r2SCAN+SOC gives AuMo₂C [R3̄m] (on the lattice of Nb2AuC) a computed band gap of 0.00 eV.

DFT-LDA predicts that SnMgK₂S₄ [I4̄2m] has a mean electron mass of 0.33 m_e.

DFT (PBEsol) gives Cs4Li4Te3Se [I4mm] an elastic Debye temperature of 158.8 K.

DFT (PBEsol) predicts that Ga₃Zr₄Hf₂N₃ [P1] has a volume of 15.6 Å³/atom.

HSE06 hybrid DFT predicts that NiNbGe [F4̄3m] (on the lattice of NbNiSn) has a net moment of 0.12 μB/atom.

SCAN predicts that TiMg₂O₄ [C2/m] has an energy of formation of -3.14 eV/atom. Experimentally, TiMg2O4 (Fd-3m) has a formation enthalpy of -2163.3 kJ/mol, or -3.203 eV/atom (298 K).

PET-OMat-S+D3(BJ) (machine-learned potential) gives ScSbO4 [Cmmm] (+1.6% uniaxial strain along [010]) a mean lattice thermal conductivity at 300 K of 26.07 W/(m K) and a mean lattice thermal conductivity at 300 K with a single isotope of each element of 26.20 W/(m K).

optB86b-vdW gives Hf4Al2CN [P-3m1] an energy of formation of -0.98 eV/atom.

HSE06 hybrid DFT gives Mg2La4TlGaN2 [I4/mmm] a bulk modulus of 74 GPa.

PET-OMat-S (machine-learned potential) predicts that Sc₂LuS₃ [P3̄m1] (remark: without LO-TO splitting) has a top optical phonon of 298 cm-1.

DFT (PBEsol) predicts that Zr3Au [P4/mmm] (on the lattice of Nb3Au) has a resistivity times mean free path, ρλ (in the basal plane) of 6.276 10⁻¹⁶ Ω m² and a resistivity times mean free path, ρλ (along c) of 10.00 10⁻¹⁶ Ω m².

r2SCANh gives Al3AsSb2 [P-4m2] a computed band gap of 1.59 eV.

r2SCAN meta-GGA gives AgSrBa [I4mm] a resistivity times mean free path, ρλ (along c) of 21.35 10⁻¹⁶ Ω m².

HSE06 hybrid DFT gives ZnHg₂Cd₂Se₅ [R3m] a computed smallest direct gap of 0.622 eV.

SCAN+rVV10 gives SiC [Cmmm] (+1.6% biaxial strain in the (001) plane) a computed band gap of 0.00 eV. As measured, unstrained SiC (α (wurtzite), P63mc) has a band gap of 3.3 eV (indirect).

HSE06+D3(BJ) predicts that SiSe₂ [P3̄m1] has a computed band gap of 1.05 eV. In experiments on SiSe2 (phase not stated), the band gap is 2.4 eV.

HSEsol+SOC predicts that Zn₂AuHf [Fm3̄m] has a computed band gap of 0.00 eV.

PET-OMAD-S (machine-learned potential) gives Na₂RbP [Pmmn] a bulk modulus of 16 GPa.

DFT (PBEsol) gives LiICl₂ [R3̄m] (remark: doubtful: it relaxed to a cell whose proportions differ from the given one's by over 8%; without LO-TO splitting) a top optical phonon of 450 cm-1.

PET-OMAD-S (machine-learned potential) gives SnLa₂Se₄ [C2/m] a lowest optical phonon at the zone centre (negative if imaginary) of 35.95 cm⁻¹.

HSE06 hybrid DFT gives Fe₂Pb₂OS₂F₂ [I4/mmm] (at 6 GPa) (remark: doubtful) a computed band gap of 1.24 eV.

MACE-MPA-0 (machine-learned potential) predicts that TiGa₂MgO₆ [R3] has a volume of 10.3 Å³/atom.

LAK gives Cs2CuPbF6 [Fm-3m] (on the lattice of Cs2AgPbF6) a net moment of 0.10 μB/atom.

DFT (PBEsol) predicts that AuAg₂Pd₆Mg₃ [C2/m] (+1.6% biaxial strain in the (001) plane, other dimensions held) (remark: without LO-TO splitting) has a top optical phonon of 245 cm-1.

r2SCAN meta-GGA gives HgRbKTe [F4̄3m] an onset of strong absorption (10 per μm) of 2.497 eV, a reflectance at 589 nm of 25.67 %, a refractive index at 589 nm of 3.054, an extinction coefficient at 589 nm of 0.001, a refractive index at 193 nm of 1.883 and an extinction coefficient at 193 nm of 1.399.

HSE06 hybrid DFT predicts that Ca₂Ba₂P₂O [I4/mmm] has a computed smallest direct gap of 1.141 eV.

BEEF-vdW predicts that Hf3S5Se [R3] has a mean electron mass of 0.62 m_e.

HSE06 hybrid DFT predicts that CdZn3Se3Te [P3m1] has a computed smallest direct gap of 1.390 eV.

HSE06 hybrid DFT predicts that FrRbAg2Te2 [P-3m1] (on the lattice of FrKAg2Te2) has a lowest optical phonon at the zone centre (negative if imaginary) of 37.39 cm⁻¹.

DFT (PBEsol) predicts that GeSi₃ [P4̄m2] (at 0.5 GPa) (remark: doubtful: two programs disagree under PBEsol) has a lattice thermal conductivity along the c axis at 300 K of 65.25 W/(m K). As measured, Si0.75Ge0.25 (alloy, amorphous) has a thermal conductivity of 0.76 W/(m K) (film, differential 3-omega).

DFT (PBEsol) predicts that CsK3Au2As2 [Pm] has a shear modulus (Hill average) of 8.73 GPa, a Young's modulus (Hill average) of 23.01 GPa, a Poisson's ratio (Hill average) of 0.318, a longitudinal speed of sound in a polycrystal of 2.463 km/s and a transverse speed of sound in a polycrystal of 1.273 km/s.

DD-r2SCANH predicts that SnPbSc₂O₆ [R3] (+3% biaxial strain in the (0001) plane, other dimensions held) has a computed smallest direct gap of 4.137 eV.